{"formula": "HfScN2", "sg": "R-3m, #166", "case": "wavelength: 633, thickness: 10", "xc": "PBEsol, for the best-conducting or the mean polarisation", "energy of the first plasmon for the polarisation of highest conductivity or averaged over polarisations [eV]": 2.33}
{"formula": "ZnCa", "sg": "Cmcm, #63", "xc": "r²SCAN, for the best-conducting or the mean polarisation", "energy of the first plasmon for the polarisation of highest conductivity or averaged over polarisations [eV]": 10.63}
{"formula": "Ca2HgAl", "sg": "P4/mmm", "xc": "r²SCAN, for the best-conducting or the mean polarisation", "energy of the first plasmon for the polarisation of highest conductivity or averaged over polarisations [eV]": 9.53}
{"formula": "Hg2AuNbF6", "sg": "P312", "xc": "r²SCAN, for the best-conducting or the mean polarisation", "energy of the first plasmon for the polarisation of highest conductivity or averaged over polarisations [eV]": 3.14}
{"formula": "Sn3InNi2", "sg": "Fmm2, #42", "xc": "r²SCAN, for the best-conducting or the mean polarisation", "remark": "above a zero of ε1 at 2.58 eV that is too damped to count", "energy of the first plasmon for the polarisation of highest conductivity or averaged over polarisations [eV]": 14.44}
{"formula": "In9Ni2K", "sg": "P6/mmm, #191", "case": "wavelength: 633, thickness: 10", "xc": "PBEsol, for the best-conducting or the mean polarisation", "energy of the first plasmon for the polarisation of highest conductivity or averaged over polarisations [eV]": 11.19}
{"formula": "ReBiO4", "sg": "Cmcm, #63", "xc": "r²SCAN, for the best-conducting or the mean polarisation", "energy of the first plasmon for the polarisation of highest conductivity or averaged over polarisations [eV]": 2.02}
{"formula": "SnPd2Mg", "sg": "I4/mmm, #139", "xc": "r²SCAN, for the best-conducting or the mean polarisation", "remark": "above a zero of ε1 at 2.62 eV that is too damped to count", "energy of the first plasmon for the polarisation of highest conductivity or averaged over polarisations [eV]": 15.02}
{"formula": "SnGa2Au2", "sg": "I4/mmm, #139", "xc": "r²SCAN, for the best-conducting or the mean polarisation", "energy of the first plasmon for the polarisation of highest conductivity or averaged over polarisations [eV]": 12.28}
{"formula": "Sr14C38P7", "sg": "P-3, #147", "case": "wavelength: 633, thickness: 10", "xc": "r²SCAN+rVV10, for the best-conducting or the mean polarisation", "energy of the first plasmon for the polarisation of highest conductivity or averaged over polarisations [eV]": 1.80}
{"formula": "BaHg2CdZn", "sg": "P4/nmm", "xc": "r²SCAN, for the best-conducting or the mean polarisation", "energy of the first plasmon for the polarisation of highest conductivity or averaged over polarisations [eV]": 8.76}
{"formula": "Zn2Hg5Ca", "sg": "Immm, #71", "xc": "r²SCAN, for the best-conducting or the mean polarisation", "energy of the first plasmon for the polarisation of highest conductivity or averaged over polarisations [eV]": 8.68}
{"formula": "Pd2Sb2S5", "sg": "P-3m1, #164", "xc": "r²SCAN, for the best-conducting or the mean polarisation", "energy of the first plasmon for the polarisation of highest conductivity or averaged over polarisations [eV]": 8.88}
{"formula": "RuZr6Te2", "sg": "P-62m, #189", "xc": "r²SCAN+rVV10, for the best-conducting or the mean polarisation", "remark": "above a zero of ε1 at 1.98 eV that is too damped to count", "energy of the first plasmon for the polarisation of highest conductivity or averaged over polarisations [eV]": 18.08}
{"formula": "Rh2BaP2", "sg": "I4/mmm, #139", "case": "wavelength: 633, thickness: 10", "xc": "r²SCAN+rVV10, for the best-conducting or the mean polarisation", "energy of the first plasmon for the polarisation of highest conductivity or averaged over polarisations [eV]": 11.47}
{"formula": "Hg2Cd", "sg": "I4/mmm", "xc": "r²SCAN, for the best-conducting or the mean polarisation", "energy of the first plasmon for the polarisation of highest conductivity or averaged over polarisations [eV]": 6.73}